Relaxed structures from a DFT study of the reaction GaMe3 → GaMe2* + Me* (dissociative adsorption) on bare monoclinic ZrO2(-111)

They can include metastable forms, forms that only their symmetry keeps from distorting, and reference structures, such as a clean host or a free molecule. Many lattices were held, and may come from another functional. Learned potentials proposed many of the starting structures, and made any amorphous part.

A slab (3 C, 1 Ga, 9 H, 72 O and 36 Zr atoms), relaxed in r2SCAN+rVV10 with the first 36 atoms held:
121
Lattice="11.9703 0 0 -4.9808 11.1149 0 0 0 25" pbc="T T F"
O 8.003 3.232 6
O 2.352 6.937 6
O -3.298 10.642 6
O 10.682 0.442 6.446
O 5.031 4.147 6.446
O -0.619 7.852 6.446
O 4.436 0.532 6.537
O -1.214 4.237 6.537
O 5.106 7.942 6.537
O 8.232 0.659 6.927
Zr 9.528 2.347 6.899
O 2.582 4.364 6.927
Zr 3.877 6.052 6.899
O -3.069 8.069 6.927
Zr -1.773 9.757 6.899
O 1.8 2.027 7.142
O 8.12 5.732 7.142
O 2.47 9.437 7.142
Zr 3.832 2.599 7.155
Zr -1.819 6.304 7.155
Zr 4.501 10.009 7.155
Zr 6.307 0.128 7.431
Zr 0.589 0.353 7.428
Zr 0.657 3.833 7.431
Zr 6.909 4.058 7.428
Zr 6.976 7.538 7.431
Zr 1.258 7.763 7.428
O 5.876 2.143 7.948
O 0.226 5.848 7.948
O 6.546 9.553 7.948
O -0.562 2.257 8.149
O 5.758 5.962 8.149
O 0.108 9.667 8.149
O 8.593 3.098 8.498
O 2.943 6.803 8.498
O -2.708 10.508 8.498
O 3.768 2.933 9.143
O -1.882 6.643 9.138
O 4.455 10.363 9.136
O 6.682 0.222 9.516
O 1.044 3.919 9.516
O 7.361 7.624 9.516
O 0.245 0.298 9.743
O 6.558 4.003 9.73
O 0.907 7.708 9.742
Zr 5.54 2.07 10.05
Zr -0.11 5.777 10.051
Zr 6.215 9.478 10.054
O -1.396 4.172 10.213
O 4.929 7.875 10.215
O 4.257 0.464 10.27
Zr -0.27 2.289 10.292
Zr 6.042 5.989 10.293
Zr 0.375 9.705 10.328
Zr 8.62 3.605 10.516
Zr 2.971 7.296 10.495
Zr -2.683 11.002 10.539
O 9.744 1.722 10.595
O 4.08 5.425 10.582
O -1.588 9.125 10.571
Zr 8.457 0.139 10.737
Zr 2.795 3.828 10.765
Zr -2.858 7.53 10.758
O 2.466 9.303 11.017
O 1.785 1.878 11.085
O 8.089 5.581 11.068
O 7.297 1.98 11.297
O 1.652 5.695 11.303
O -4.006 9.394 11.318
O 4.577 2.973 11.663
O -1.095 6.652 11.66
O 5.231 10.348 11.67
O -0.255 2.782 12.313
O 6.035 6.434 12.333
O 0.37 10.017 12.372
O 8.893 3.629 12.662
O 3.261 7.389 12.663
O -2.4 11.036 12.736
O 8.117 0.028 12.825
O 2.453 3.765 12.85
O -3.242 7.425 12.837
Zr 2.081 9.194 13.207
Zr 1.425 1.829 13.385
Zr 7.671 2.04 13.377
Zr 7.762 5.511 13.37
Zr 2.024 5.771 13.389
Zr -3.623 9.445 13.399
Zr 4.51 3.31 13.645
Zr -1.157 6.998 13.647
O 0.201 0.145 13.672
O 6.552 3.844 13.702
O 0.895 7.549 13.691
Zr 5.171 10.715 13.653
O 5.748 1.51 13.884
Zr -1.186 3.547 13.912
O 0.115 5.211 13.877
Zr 5.147 7.209 13.943
O 6.364 8.929 13.869
Zr -0.579 11.016 14.118
O -1.762 8.944 14.216
O 9.552 1.637 14.253
O 3.299 1.815 14.334
O 3.901 5.369 14.274
O -2.344 5.438 14.359
O 3.897 9.213 14.527
O 0.321 2.645 14.814
O 6.669 6.352 14.821
O 1.275 10.094 14.83
Ga 2.601 9.643 16.144
H 1.422 7.38 16.343
C -1.111 10.848 16.303
H 8.8 0.798 16.423
H -2.184 11.003 16.488
H 3.142 7.186 16.743
H -0.822 9.884 16.733
H 4.397 0.534 16.843
C 2.271 7.841 16.856
C 8.233 0.121 17.067
H 7.367 0.668 17.451
H 2.037 7.878 17.923
H 3.881 10.965 17.918

A slab (3 C, 1 Ga, 9 H, 72 O and 36 Zr atoms), relaxed in r2SCAN+rVV10 with the first 36 atoms held:
121
Lattice="11.9703 0 0 -4.9808 11.1149 0 0 0 25" pbc="T T F"
O 8.003 3.232 6
O 2.352 6.937 6
O -3.298 10.642 6
O 10.682 0.442 6.446
O 5.031 4.147 6.446
O -0.619 7.852 6.446
O 4.436 0.532 6.537
O -1.214 4.237 6.537
O 5.106 7.942 6.537
O 8.232 0.659 6.927
Zr 9.528 2.347 6.899
O 2.582 4.364 6.927
Zr 3.877 6.052 6.899
O -3.069 8.069 6.927
Zr -1.773 9.757 6.899
O 1.8 2.027 7.142
O 8.12 5.732 7.142
O 2.47 9.437 7.142
Zr 3.832 2.599 7.155
Zr -1.819 6.304 7.155
Zr 4.501 10.009 7.155
Zr 6.307 0.128 7.431
Zr 0.589 0.353 7.428
Zr 0.657 3.833 7.431
Zr 6.909 4.058 7.428
Zr 6.976 7.538 7.431
Zr 1.258 7.763 7.428
O 5.876 2.143 7.948
O 0.226 5.848 7.948
O 6.546 9.553 7.948
O -0.562 2.257 8.149
O 5.758 5.962 8.149
O 0.108 9.667 8.149
O 8.593 3.098 8.498
O 2.943 6.803 8.498
O -2.708 10.508 8.498
O 3.768 2.928 9.141
O -1.882 6.641 9.146
O 4.451 10.36 9.136
O 6.686 0.216 9.518
O 1.038 3.918 9.513
O 7.363 7.625 9.518
O 0.244 0.296 9.739
O 6.557 4.002 9.732
O 0.913 7.713 9.745
Zr 5.544 2.067 10.05
Zr -0.114 5.778 10.057
Zr 6.216 9.478 10.051
O -1.396 4.177 10.234
O 4.927 7.878 10.223
O 4.264 0.462 10.277
Zr -0.273 2.285 10.289
Zr 6.042 5.992 10.291
Zr 0.384 9.701 10.346
Zr 8.614 3.601 10.52
Zr 2.964 7.299 10.495
Zr -2.679 11.006 10.528
O 9.736 1.721 10.582
O 4.077 5.427 10.582
O -1.585 9.129 10.57
Zr 8.455 0.134 10.742
Zr 2.794 3.827 10.752
Zr -2.849 7.527 10.77
O 2.487 9.302 11.043
O 1.78 1.882 11.072
O 8.083 5.582 11.072
O 7.294 1.973 11.301
O 1.643 5.688 11.296
O -3.999 9.39 11.312
O 4.578 2.971 11.659
O -1.064 6.687 11.686
O 5.24 10.366 11.663
O -0.279 2.737 12.315
O 6.021 6.444 12.328
O 0.399 9.991 12.381
O 8.88 3.621 12.66
O 3.175 7.362 12.658
O -2.394 11.061 12.715
O 8.093 0.025 12.847
O 2.445 3.756 12.833
O -3.24 7.403 12.852
Zr 2.142 9.228 13.271
Zr 1.417 1.831 13.379
Zr 7.664 2.036 13.388
Zr 7.729 5.514 13.381
Zr 2.029 5.738 13.382
Zr -3.612 9.451 13.381
Zr 4.508 3.307 13.638
Zr 5.191 10.702 13.647
O 0.224 0.142 13.686
O 6.543 3.831 13.721
Zr -1.191 6.963 13.691
O 0.083 5.199 13.792
O 5.751 1.467 13.897
Zr -1.206 3.525 13.906
Zr 5.132 7.248 13.929
O 6.429 8.917 13.871
O 0.956 7.525 13.979
O -1.733 8.961 14.128
Zr -0.632 11.009 14.09
O 9.535 1.63 14.272
O 3.291 1.838 14.318
O 3.896 5.35 14.254
O 3.995 9.157 14.322
O -2.371 5.413 14.371
O 0.321 2.665 14.812
O 6.643 6.361 14.82
O 1.067 9.935 14.916
Ga 0.901 8.311 15.898
C -1.407 10.927 16.227
H -1.703 7.841 16.292
H -2.497 11.085 16.277
H -0.694 6.361 16.414
H 3.035 6.933 16.373
C -0.735 7.444 16.601
H 4.018 0.675 16.744
H 3.317 8.647 16.737
C 2.588 7.84 16.803
H -1.181 10.028 16.805
H -0.691 7.541 17.69
H 2.394 7.617 17.855

A slab (3 C, 1 Ga, 9 H, 72 O and 36 Zr atoms), relaxed in r2SCAN+rVV10 with the first 36 atoms held:
121
Lattice="11.9703 0 0 -4.9808 11.1149 0 0 0 25" pbc="T T F"
O 8.003 3.232 6
O 2.352 6.937 6
O -3.298 10.642 6
O 10.682 0.442 6.446
O 5.032 4.147 6.446
O -0.619 7.852 6.446
O 4.436 0.532 6.537
O -1.214 4.237 6.537
O 5.106 7.942 6.537
O 8.232 0.659 6.926
Zr 9.528 2.347 6.899
O 2.582 4.364 6.926
Zr 3.877 6.052 6.899
O -3.069 8.069 6.926
Zr -1.773 9.757 6.899
O 1.8 2.027 7.142
O 8.12 5.732 7.142
O 2.47 9.437 7.142
Zr 3.832 2.599 7.155
Zr -1.819 6.304 7.155
Zr 4.501 10.009 7.155
Zr 6.307 0.128 7.431
Zr 0.589 0.353 7.428
Zr 0.657 3.833 7.431
Zr 6.909 4.058 7.428
Zr 6.976 7.538 7.431
Zr 1.258 7.762 7.428
O 5.876 2.143 7.948
O 0.226 5.848 7.948
O 6.546 9.553 7.948
O -0.562 2.257 8.149
O 5.758 5.962 8.149
O 0.108 9.667 8.149
O 8.593 3.098 8.498
O 2.943 6.803 8.498
O -2.708 10.508 8.498
O 3.767 2.934 9.142
O -1.882 6.643 9.138
O 4.455 10.363 9.136
O 6.682 0.222 9.516
O 1.045 3.919 9.516
O 7.361 7.624 9.516
O 0.245 0.298 9.744
O 6.558 4.004 9.73
O 0.907 7.709 9.742
Zr 5.539 2.07 10.05
Zr -0.11 5.778 10.051
Zr 6.215 9.478 10.054
O -1.395 4.172 10.214
O 4.929 7.876 10.214
O 4.257 0.465 10.269
Zr -0.269 2.29 10.292
Zr 6.043 5.99 10.292
Zr 0.376 9.706 10.327
Zr 8.619 3.605 10.516
Zr 2.971 7.297 10.496
Zr -2.683 11.002 10.539
O 9.745 1.722 10.596
O 4.081 5.426 10.584
O -1.588 9.126 10.572
Zr 8.458 0.14 10.736
Zr 2.795 3.829 10.765
Zr -2.857 7.531 10.759
O 2.466 9.303 11.018
O 1.785 1.879 11.085
O 8.089 5.582 11.068
O 7.297 1.981 11.295
O 1.651 5.697 11.303
O -4.006 9.393 11.318
O 4.576 2.972 11.662
O -1.094 6.653 11.66
O 5.231 10.347 11.67
O -0.256 2.782 12.313
O 6.036 6.439 12.332
O 0.37 10.018 12.37
O 8.894 3.628 12.661
O 3.261 7.389 12.662
O -2.4 11.037 12.737
O 8.118 0.03 12.824
O 2.453 3.767 12.85
O -3.241 7.425 12.838
Zr 2.081 9.195 13.206
Zr 1.425 1.831 13.384
Zr 7.67 2.041 13.375
Zr 7.763 5.512 13.37
Zr 2.023 5.773 13.39
Zr -3.622 9.445 13.4
Zr 4.509 3.312 13.644
Zr -1.155 6.999 13.648
O 0.201 0.147 13.67
O 6.551 3.847 13.697
O 0.896 7.552 13.696
Zr 5.172 10.718 13.653
O 5.748 1.514 13.885
Zr -1.188 3.545 13.912
O 0.114 5.213 13.876
Zr 5.148 7.211 13.943
O 6.365 8.933 13.875
Zr -0.577 11.018 14.117
O -1.76 8.946 14.216
O 9.551 1.639 14.255
O 3.3 1.817 14.333
O 3.901 5.371 14.276
O -2.344 5.437 14.359
O 3.895 9.215 14.527
O 0.321 2.645 14.814
O 6.669 6.352 14.821
O 1.275 10.101 14.828
Ga 2.596 9.628 16.139
H 2.815 7.052 16.327
C -1.122 10.853 16.3
H 8.676 0.836 16.419
H -2.199 11 16.472
H 1.162 7.587 16.666
H -0.832 9.892 16.736
H 4.374 0.544 16.843
C 2.217 7.825 16.825
C 8.252 0.081 17.085
H 7.421 0.538 17.631
H 4.035 10.916 17.814
H 2.427 7.745 17.895
